According to PET-OMat-S (machine-learned potential), the (100) surface of HgSe [Pmmn] (10.8 Å film) has a surface energy σ of 0.13 J/m^2. According to HSE12s, the (100) surface of Ni3Al [Pmmn] (6.1 Å film) has a calculated E<sub>g</sub> of 0.00 eV. In experiments on bulk Ni3Al (phase not stated), the band gap is 0 eV (metallic, no gap). At the PBEsol level, a neutral Y-on-Pd antisite defect (Y<sub>Pd</sub>) (next to 4 Ca and 8 Pd) in CaPd<sub>6</sub>Y [No. 123] (32 atoms per supercell) shows a mean density of states in a window of roughly ±0.4 eV centred on E<sub>F</sub> of 0.503 states/eV per atom. At the DD-PBE0 level, AlGaInSb<sub>3</sub> [No. 3] shows a calculated largest eigenvalue gap in the neighborhood of the Fermi level of 0.545 eV and a calculated energy gap between occupied and unoccupied states of 0.545 eV. According to r2SCAN+SOC, Mo<sub>5</sub>Ta<sub>3</sub> [No. 229] has a formation energy per atom of -0.17 eV/atom. According to SG4, the (10-10) MgSe<sub>2</sub>Zr surface [No. 194] (9.6 Å thin film) has a calculated E<sub>g</sub> of 0.00 eV. At the r²SCAN level, a neutral Cu-site vacancy (V<sub>Cu</sub>) in Ag<sub>2</sub>Cu [No. 123] (supercell of 24 atoms, under silver-rich conditions) shows a formation energy E<sub>f</sub> of 0.74 eV. At the r2SCAN+D3(BJ) level, the (010) surface of InGaAlP3 [Cc] (11.9 Å film) shows an ionization potential (IP) of 5.54 eV. According to PBEsol, CoPt2Cu [P4/mmm] has a volume of 13.1 Å3/atom. At the PBEsol level, a neutral Al-on-Zn antisite defect (Al<sub>Zn</sub>) (site 2 of 4) in AlMg<sub>3</sub>Zn<sub>8</sub> [No. 8] (36 atoms per supercell) shows a mean density of states in a window of roughly ±0.4 eV centred on E<sub>F</sub> of 0.294 states/eV per atom. At the MS-PBEl level, the (110) HfMo<sub>4</sub>Ta<sub>5</sub> surface [No. 123] (9.1 Å thin film) shows a mean density of states in a window of roughly ±0.2 eV centred on E<sub>F</sub> of 0.801 states/eV per atom. According to r2SCAN+rVV10, Cu3Ag3Al2 [Pmm2] has a mean density of states in a window of roughly ±0.4 eV centred on E<sub>F</sub> of 0.283 states/eV per atom. According to WC, In<sub>3</sub>Rh<sub>2</sub>Ti<sub>3</sub> [No. 189] has a mean density of states in a window of roughly ±0.4 eV centred on E<sub>F</sub> of 0.685 states/eV per atom. At the r²SCAN level, Ag substituting for Au (Ag<sub>Au</sub>) in purple plague (AuAl<sub>2</sub>) [No. 225] (site fraction 1/8) shows a mean density of states in a window of roughly ±0.4 eV centred on E<sub>F</sub> of 0.286 states/eV per atom. At the PBEsol level, a thin (100)-oriented layer of Ag<sub>4</sub>Mg<sub>2</sub>Sr (slab thickness of about 11 Å, indexed in the ordered cell, Ag atoms nearest the surface replaced with Pd) shows a ⟨d<sub>NN</sub>⟩ of 2.764 Å, a vertical height h between the lowest and highest atoms of 9.370 Å and a substituent–host nearest-neighbor distance in the film of 2.588 Å. According to PBEsol, a neutral N-site vacancy (V<sub>N</sub>) (site 2 of 6) in AlN<sub>6</sub>Sc<sub>4</sub>Y [No. 25] (48-atom supercell, referenced to the pure elements) has a formation energy E<sub>f</sub> of 2.55 eV. According to r²SCAN, the (110) Ge<sub>2</sub>SbTe<sub>4</sub> surface [No. 12] (3.9 Å thin film) has a surface energy σ of 0.20 J/m^2. At the PBEsol level, a neutral Ti-on-Ni antisite in Ti3MoNi2 [P4/mmm] (24-atom cell, from the pure elements) shows a formation energy E<sub>f</sub> of 1.13 eV. At the r²SCAN level, the (110) FeMnTa<sub>2</sub> surface [No. 225] (6.4 Å thin film) shows a mean density of states in a window of roughly ±0.2 eV centred on E<sub>F</sub> of 0.853 states/eV per atom, a degree of spin polarisation around E<sub>F</sub> of -4.23 % and a maximum site-projected spin moment of 3.082 μB. According to PET-OMat-S (machine-learned potential), GaNiTa [No. 107] has a minimum optical phonon frequency ω<sub>min</sub> at the Γ point (imaginary modes negative) of 131.7 1/cm. According to TASK, B<sub>2</sub>BaO<sub>6</sub>V [No. 148] has a maximum site-projected spin moment of 1.110 μB. At the MS2 level, the neutral Y self-interstitial (Y<sub>i</sub>) in Ga<sub>3</sub>Y [No. 221] (32 atoms per supercell) shows a mean density of states in a window of roughly ±0.4 eV centred on E<sub>F</sub> of 0.414 states/eV per atom. According to MVS, a sheet of MgPSe3 [R-3] (3 layers) has an electron affinity (EA) of 3.75 eV. At the r²SCAN level, strontium thiogallate [No. 97] shows an electron band mass of 0.43 m_e. According to LDA, Fe<sub>7</sub>Zr<sub>6</sub> [No. 166] has a net spin moment of 0.74 μB/atom. According to PBEsol, AlO<sub>4</sub>Pt [No. 47] has a formation energy per atom of -1.50 eV/atom. According to TASK, the (110) AuNiTaTi surface [No. 99] (4.5 Å thin film) has a work function φ of 3.92 eV. At the PBEsol level, O substituting for N (O<sub>N</sub>) (next to 3 Nb and 3 Ti) in ordered Zr<sub>0.5</sub>Ti<sub>0.5</sub>NbN<sub>2</sub> [No. 156] (site fraction 1/16) shows a mean density of states in a window of roughly ±0.4 eV centred on E<sub>F</sub> of 0.309 states/eV per atom. At the MACE-MPA-0 (machine-learned potential) level, Be<sub>5</sub>Na<sub>2</sub>P<sub>6</sub>Zn<sub>3</sub> [No. 8] shows a bulk modulus B of 62 GPa. At the M06-SX level, a neutral Te-on-S antisite defect (Te<sub>S</sub>) (site 2 of 2) in Hf<sub>3</sub>S<sub>2</sub>Se<sub>3</sub>Te [No. 8] (27 atoms per supercell) shows a calculated largest eigenvalue gap in the neighborhood of the Fermi level of 0.876 eV and a calculated energy gap between occupied and unoccupied states of 0.876 eV. At the HISS level, the (10-10) Ga<sub>5</sub>RhZr<sub>3</sub> surface [No. 189] (22.9 Å thin film) shows a mean density of states in a window of roughly ±0.2 eV centred on E<sub>F</sub> of 0.254 states/eV per atom. At the HSE06 level, a neutral O-site vacancy (V<sub>O</sub>) in FrHO [No. 36] (36-atom supercell, referenced to the pure elements) (remark: doubtful: it includes the strain energy of another functional's geometry) shows a formation energy E<sub>f</sub> of 3.71 eV.